Compound; Symmetry; Functional; Result
MgPb3Sn2S6; P3m1; PBE0; computed VBM–CBM gap 0.88 eV
TiV5Mo2; I4/mmm; WC; mean density of states in a window of roughly ±0.2 eV centred on EF 1.588 states/eV per atom